wurtzite GaN, manganese at the gallium position complexed with boron at the gallium position, charge +2, spin 1, about Cs symmetry, nucleus: N with 1 Mn at 1.69 Å and 2 Ga at 2.00 Å, 1.69 Å from the atom with the most spin; r2SCAN on HSE06 geometries; quadrupolar coupling constant C<sub>Q</sub> for nitrogen-14: 0.77 MHz; net unpaired spin inside the atomic Voronoi polyhedron: -0.010 electrons
baddeleyite-type HfO<sub>2</sub>, copper at an interstitial site complexed with nitrogen at the oxygen position, charge -1, spin 1/2, on the O site with 4 Hf at a mean 2.20 Å, about C1 symmetry, nucleus: N with 1 Cu at 2.11 Å and 4 Hf at 2.14 to 2.22 Å, part of the defect, 2.11 Å from the atom with the most spin; r2SCAN on HSE06 geometries (remark: this charge is never the stable one); quadrupolar coupling constant C<sub>Q</sub> for nitrogen-14: 1.16 MHz; net unpaired spin inside the atomic Voronoi polyhedron: 0.011 electrons
wurtzite AlN, oxygen at the nitrogen position complexed with calcium at the aluminum position, charge +1, spin 1/2, about C1 symmetry, nucleus: N with 4 Al at 1.86 to 1.90 Å, 2.8 Å from the atom with the most spin; r2SCAN on HSE06 geometries; quadrupolar coupling constant C<sub>Q</sub> for nitrogen-14: 0.21 MHz; net unpaired spin inside the atomic Voronoi polyhedron: 0.069 electrons
zircon-type ZrSiO<sub>4</sub>, nitrogen at the oxygen position complexed with fluorine at the oxygen position, charge -1, spin 1/2, about Cs symmetry, nucleus: N with 1 Si at 1.63 Å and 2 Zr at 2.06 to 2.15 Å, part of the defect, 4.63 Å from the atom with the most spin; r2SCAN on HSE06 geometries (remark: this charge is never the stable one); quadrupolar coupling constant C<sub>Q</sub> for nitrogen-14: 0.60 MHz; net unpaired spin inside the atomic Voronoi polyhedron: 0.000 electrons
h-BN (P63/mmc), B on N's site next to C on N's site, at the measured lattice, charge 0, spin 1/2, about C1 symmetry, nucleus: N with 3 B at 1.47 to 1.48 Å, 2.76 Å from the atom with the most spin; HSE06 (remark: the sign means little, as η is near 1); quadrupolar coupling constant C<sub>Q</sub> for nitrogen-14: -0.48 MHz; asymmetry parameter η: 0.94
β-Si<sub>3</sub>N<sub>4</sub>, magnesium at the silicon position complexed with boron at the silicon position, charge 0, spin 1/2, about C1 symmetry, nucleus: N with 1 N at 1.44 Å and 3 Si at 1.88 to 2.03 Å, 1.44 Å from the atom with the most spin; r2SCAN on HSE06 geometries; quadrupolar coupling constant C<sub>Q</sub> for nitrogen-14: 3.99 MHz; net unpaired spin inside the atomic Voronoi polyhedron: 0.049 electrons
ordered Hf<sub>0.5</sub>Zr<sub>0.5</sub>O<sub>2</sub> (Pc, No. 7), tantalum at the hafnium position complexed with nitrogen at the oxygen position, polar orthorhombic phase, Hf and Zr in alternate (001) planes, charge +1, spin 1/2, on the O site with 2 Hf and 1 Zr at a mean 2.11 Å, about C1 symmetry, nucleus: N with 1 Ta at 2.00 Å, 1 Hf at 2.25 Å and 1 Zr at 2.28 Å, part of the defect and with the most spin; r2SCAN on HSE06 geometries (remark: this charge is never the stable one); quadrupolar coupling constant C<sub>Q</sub> for nitrogen-14: 5.43 MHz; net unpaired spin inside the atomic Voronoi polyhedron: 0.807 electrons